First-principles data

Al(OH)2At·2H2O (C2/c) by HSE06 hybrid DFT -> calculated minimum direct band gap 4.59 eV, calculated band-gap energy (incl. SOC) 3.79 eV, calculated direct band gap with SOC 3.79 eV
Ba2 Cu3 Nd1 O6 (P4/mmm) by r2SCAN+U (remark: 4f levels left out) -> calculated minimum direct band gap 1.31 eV
B2 Na1 O6 Ta1 (R-3) by HSE06 hybrid DFT -> calculated minimum direct band gap 6.03 eV, calculated band-gap energy (incl. SOC) 5.65 eV, calculated direct band gap with SOC 5.99 eV
Lu4Al2O9 (P21/c) by HSE06 hybrid DFT -> calculated minimum direct band gap 5.85 eV, calculated band-gap energy (incl. SOC) 5.62 eV
meyerhofferite (CaB3O3(OH)5·H2O) by HSE06 hybrid DFT -> calculated minimum direct band gap 7.58 eV, calculated band-gap energy (incl. SOC) 7.58 eV
Na3LiPa2S6 (C2/m) by HSE06 hybrid DFT -> calculated minimum direct band gap 2.17 eV
Au3 Bi4 Pr3 (I-43d) by HSE06 hybrid DFT (remark: 4f levels left out) -> calculated minimum direct band gap 0.78 eV
Na2 Ni1 O2 Rb1 (I4/mmm) by HSE06 hybrid DFT -> calculated minimum direct band gap 3.02 eV
KHF (C2/m) by r2SCAN+rVV10 -> calculated minimum direct band gap 6.86 eV
monoclinic trisodium hexafluoroferrate by HSE06 hybrid DFT -> calculated minimum direct band gap 5.39 eV
Bi1 O6 Os1 Sr2 (C2/m) by HSE06 hybrid DFT -> calculated minimum direct band gap 2.28 eV
C32H30O8S2 (P-1) by HSE06 hybrid DFT -> calculated minimum direct band gap 1.15 eV, calculated band-gap energy (incl. SOC) 1.15 eV